[rev-vdW-DF2] dissociation of adsorbed SiHF into adsorbed SiH and adsorbed F on the Si-terminated (021) surface of ZrSi2 (c < a < b setting) (remark: the barrier may be too low, as DFT didn't follow the whole path): F–Si distance in the transition state, breaking bond = 2.19 Å, magnitude of the imaginary frequency at the transition state in the rigid-slab approximation = 136 cm-1, net charge on the adsorbate at the saddle point (Bader partitioning) = -0.60 e, ΔE_ZPE‡ for the forward reaction = -0.04 eV
[rev-vdW-DF2] decomposition of adsorbed SiCl2F2 to adsorbed SiCl2F and adsorbed F on silicon-terminated HfSi(210) (indexed with b < c < a) (remark: DFT didn't follow the whole path): F–Si distance in the transition state, breaking bond = 1.67 Å, magnitude of the imaginary frequency at the transition state in the rigid-slab approximation = 107 cm-1, net charge on the adsorbate at the saddle point (Bader partitioning) = -0.31 e, ΔE_ZPE‡ for the forward reaction = -0.03 eV